Calculated properties

Q: What does HSE06 give for Cs2AuInCl6 (I4/mmm)?
A: The calculated minimum direct band gap is 2.46 eV.

Task: estimate the HSE06 result for Li2SrCaH6 (Fm-3m).
Answer: calculated minimum direct band gap 2.49 eV